{"compound": "cubic AlSb", "system": "+1.6% biaxial strain parallel to (110)", "method": "PET-OMat-S (machine-learned potential)", "strain-induced change in total energy [meV atom⁻¹]": 5.030, "average of the two in-plane principal stresses (tension taken as positive) [GPa]": 1.607}
{"compound": "ordered PbSbO₂Br₀.₅Cl₀.₅", "space_group": "#38", "system": "+1.6% axial strain in the [001] direction", "method": "DFT (r2SCAN)", "strain-induced change in total energy [meV atom⁻¹]": 0.618, "uniaxial stress (tension positive) [GPa]": 0.627}
{"compound": "HgZnCdSe₃", "space_group": "#9", "system": "+2% axial strain in the [010] direction", "method": "DFT (r2SCAN)", "strain-induced change in total energy [meV atom⁻¹]": 1.717, "uniaxial stress (tension positive) [GPa]": 1.027}
{"compound": "AlN", "space_group": "Fm-3m", "system": "+2.4% shear strain between [110] and [001]", "method": "CHGNet 0.3.0 (machine-learned potential)", "strain-induced change in total energy [meV atom⁻¹]": 3.118, "shear stress τ [GPa]": 4.828}
{"compound": "InAl₂P₃", "space_group": "#119", "system": "-1% biaxial strain parallel to (001)", "method": "DFT (r2SCAN)", "strain-induced change in total energy [meV atom⁻¹]": 1.736, "average of the two in-plane principal stresses (tension taken as positive) [GPa]": -1.266}
{"compound": "alpha-cristobalite SiO₂", "space_group": "#92", "system": "+2% biaxial strain parallel to (100)", "method": "PET-OMat-S (machine-learned potential)", "remark": "doubtful", "strain-induced change in total energy [meV atom⁻¹]": -1.628, "average of the two in-plane principal stresses (tension taken as positive) [GPa]": 0.724}
{"compound": "ordered Ga₀.₅Al₀.₅P₀.₂₅As₀.₇₅", "space_group": "#42", "system": "+1.5% biaxial strain parallel to (001)", "method": "GFN1-xTB (tight binding)", "strain-induced change in total energy [meV atom⁻¹]": 2.702, "average of the two in-plane principal stresses (tension taken as positive) [GPa]": 1.245}
{"compound": "Si₅C", "space_group": "#156", "system": "-1.6% biaxial strain parallel to (0001)", "method": "Tersoff (force field)", "strain-induced change in total energy [meV atom⁻¹]": 6.307, "average of the two in-plane principal stresses (tension taken as positive) [GPa]": -3.946}